Task: estimate the HSE06 hybrid DFT result for a vacancy of Ga in zinc-blende GaAs (space group F-43m) (charge 0, spin 3/2, about C3v symmetry, nucleus: As with 3 Ga at 2.46 Å, with the most spin) (remark: rough, as it's sensitive to the k-mesh).
Answer: quadrupole coupling eQVzz/h of ⁷⁵As 118 MHz and field-gradient asymmetry η 0.00